The 60 Zn atoms in amorphous indium zinc oxide with an atomic In:Zn ratio of 1:5 (quenched, defect-free, sample ID 3) was studied in r2SCAN with semicore states (remark: such values missed their lab check; a learned potential made the glass), where its average absolute nuclear quadrupole coupling constant C_Q of ⁶⁷Zn across all sites equals 21.1 MHz, its mean absolute value of C_Q (e²qQ/h) for ⁶⁷Zn in the 53 ZnO4 polyhedra equals 20.4 MHz and its mean absolute value of C_Q (e²qQ/h) for ⁶⁷Zn in the 6 ZnO5 polyhedra equals 21.4 MHz.

Al substituting for Hf paired with an O-site vacancy ($\mathrm{Al_{Hf}}$–$\mathrm{V_{O}}$) in monoclinic HfO$_2$ (O site, CN = 3 (Hf), d$_{avg}$ = 2.08 Å, M = 0 μB (q = +1), 1 μB (q = 0)) was studied in HISS (remark: the host also self-traps holes; such values missed their lab check), where its emission FWHM at 0 K for hole capture in charge state 0 equals 0.52 eV.

Within r2SCAN+rVV10 on r2SCAN geometries, titanium interstitial in hydrogenated SiCN glass, 21 at.% hydrogen (charge state 0, averaged over cells) (remark: not checked against measurements; the glass is a bond-switching model; a saddle is unconfirmed; the guest binds to a flaw of the glass in some cells; a lower path may be missing) is found to have an activation barrier for moving 10 Å from the ground-state site of 4.21 eV.

the reaction Ru(Me-amd)2(CO)2* → Ru(Me-amd)2(CO)* + CO* on Ru(0001) precovered with 10.1 H per nm² (1.59 nm² cell, Me-amd: N,N'-dimethylacetamidinate) was studied in rev-vdW-DF2 (remark: the search may have missed a lower arrangement of the layer), where its Ru-C separation at the saddle point for the dissociating bond equals 2.71 Å, its absolute value of the transition-state imaginary frequency, frozen slab equals 193 cm-1, its Bader charge on the adsorbate in the transition state (net) equals -0.92 e and its ΔE$_{ZPE}$‡ for the forward reaction equals -0.04 eV.